With r2SCAN+rVV10, we obtain for NaCaSb [Pnma, No. 62] a lowest optical phonon frequency at Γ of 63 cm⁻¹ and a highest zone-centre vibrational frequency including the LO shift of 219 cm⁻¹.

With r2SCAN+rVV10, we obtain for Cs2NiI6 [I4/mmm] a lowest optical phonon frequency at Γ of -52 cm⁻¹ and a highest zone-centre vibrational frequency including the LO shift of 247 cm⁻¹.

With r2SCAN+D4, we obtain for BiThO3(IO3) [Pbca, No. 61] a lowest optical phonon frequency at Γ of 17 cm⁻¹, a highest zone-centre vibrational frequency including the LO shift of 787 cm⁻¹ and a minimum eigenvalue of the static dielectric tensor of 19.92.

Calculations on wurtzite lithium fluoride with r2SCAN+rVV10 yield a lowest optical phonon frequency at Γ of 152 cm⁻¹ and a highest zone-centre vibrational frequency including the LO shift of 699 cm⁻¹.

Calculations on Cd2AlCl5 [I222, No. 23] with r2SCAN+rVV10 yield a lowest optical phonon frequency at Γ of -62 cm⁻¹ and a highest zone-centre vibrational frequency including the LO shift of 499 cm⁻¹.

With r2SCAN+rVV10, we obtain for CdI2 [R-3m] a lowest optical phonon frequency at Γ of 9 cm⁻¹, a highest zone-centre vibrational frequency including the LO shift of 150 cm⁻¹ and a minimum eigenvalue of the static dielectric tensor of 5.27.

With r2SCAN+rVV10, we obtain for Ba2Bi4GeS10 [P4_2/mbc, No. 135] a lowest optical phonon frequency at Γ of 27 cm⁻¹, a highest zone-centre vibrational frequency including the LO shift of 411 cm⁻¹ and a mean infrared-active phonon frequency of 70 cm⁻¹.

Calculations on SrZrN2 [P63/mmc] with r2SCAN+rVV10 yield a lowest optical phonon frequency at Γ of 74 cm⁻¹, a highest zone-centre vibrational frequency including the LO shift of 610 cm⁻¹ and a mean infrared-active phonon frequency of 136 cm⁻¹.